Simulation summary

formula, symmetry, system, method, E_form [eV per atom], observed
Ta₅Si₀.₇₅Ga₂.₂₅, I4/mcm, random solid solution, r2SCAN, -0.42, -
ZrS₂.₆₆₇Se₀.₃₃₃, P2₁/m, random solid solution, r2SCAN+rVV10, -1.41, -
Sc₃MgRu₂ intermetallic, P4/mmm, -, r2SCAN, -0.49, -
Hg3Bi4Sb2, P-1, -, r2SCAN+rVV10, 0.05, -
ZnSnSb0.208As1.792, I-42d, random alloy, r2SCAN+rVV10, -0.22, -
In3.833Sc2.167WO12, R-3, random alloy, r2SCAN, -2.51, -
rutile magnesium difluoride, P4₂/mnm, -, r2SCAN, -3.83, "formation enthalpy = -264.9 kcal/mol, or -3.829 eV/atom (298 K)"
Ta₂V₀.₅Fe₀.₅O₆, P4₂/mnm, random solid solution, r2SCAN+U, -2.95, -
In0.896Ga0.104Se, P63/mmc, random alloy, r2SCAN+rVV10, -0.65, -
AgInTeSe, I2₁2₁2₁, -, r2SCAN+rVV10, -0.40, -
BiF₅ (bismuth(V) fluoride), I4/m, -, r2SCAN+rVV10, -1.98, -
Cu₃As₀.₂₅Fe₀.₇₅S₄, I4̄2m, random solid solution, r2SCAN, -0.38, -